Measurements on bulk Ni3Al (phase not stated) find a band gap of 0 eV (metallic, no gap). We ran HSE06 on trinickel aluminide(100) surface (space group Pmmn) (4.0-Å-thick slab) and found that its theoretical bandgap energy is 0.0 eV.
When GaZr4Si(101) surface (space group P4/mcc) (4.1-Å-thick slab) is calculated with HSE06, the theoretical bandgap energy is 0.0 eV.
We ran optPBE-vdW on the point defect Sb(Cu) (site 2 of 2) in famatinite-type Cu3AsSe4 (substituted fraction x = 1/12) and found that its ΔE_sub is 0.8 eV.
We ran r²SCAN+SOC on the (110) surface of ZrIr2Zn (space group Fm-3m) (6.6 Å film) and found that its γ_surf is 2.1 J/m2.
When TaNbPt4Al10 (space group Cmmm) is calculated with PBEsol, the bulk modulus is 149 GPa.
When the neutral point defect V(Ca) in ZnNi4Ca2P3 (space group P-4m2) (pure-element reservoirs, 30-atom supercell) is calculated with PBEsol, the defect formation enthalpy ΔHf is 3.4 eV.
When the point defect Sn(As) (site 1 of 4) in GaIn5As4Sb2 (space group P3m1) (substituted fraction x = 1/12) is calculated with r2SCAN, the ΔE_sub is 1.4 eV.
We ran r2SCAN on GaSrSiH(11-20) surface (space group P3m1) (4.2-Å-thick slab) and found that its film thickness t from the outermost nuclear positions is 4.342 Å.
When NaCs3Te4(010) surface (space group Immm) (6.5-Å-thick slab) is calculated with HSE06, the theoretical bandgap energy is 1.8 eV.
We ran HSEsol on Ba substituting for La (next to 4 Ga and 10 La) in La8FeGa2 (space group P-1) (1 in 24) and found that its N(E) within ~0.4 eV of EF is 0.686 states/eV per atom.
When ScNa2SbSe4 (space group P2/m) is calculated with SG4 (remark: doubtful), the electron band mass is 0.21 mₑ.
We ran HSE06 on Pd9Nb2Sb (space group P4/mmm) and found that its N(E) within ~0.4 eV of EF is 0.452 states/eV per atom.
When a neutral H interstitial in Zr8C4O3 (space group C2/m) (30-atom cell) is calculated with LDA, the N(E) within ~0.4 eV of EF is 0.354 states/eV per atom.
We ran HSE06 on the point defect As(C) (site 4 of 7) in GeSi7C7Sn (space group R3m) (x_As = 14.3%) and found that its N(E) within ~0.4 eV of EF is 0.140 states/eV per atom.
When PTO(010) surface (space group C2/m) (5.7-Å-thick slab) is calculated with r2SCAN, the γ_surf is 0.7 J/m2.
We ran PBEsol on cadmium metastannate (space group Pnma) and found that its cell volume per atom is 12 Å3/atom.